{"formula": "MeNHNH2 adsorbed on α-cristobalite SiO2(101) with 4.9 single silanols per nm²", "case": "coverage 0.61 per nm², intact", "xc": "r2SCAN+rVV10", "energy cost of deforming the surface to its adsorbed geometry [eV]": 0.33, "adsorbate preparation energy [eV]": 0.03, "interaction energy of the strained adsorbate and surface in the distortion/interaction analysis [eV]": -1.37, "nonlocal dispersion contribution to the adsorption energy [eV]": -0.18}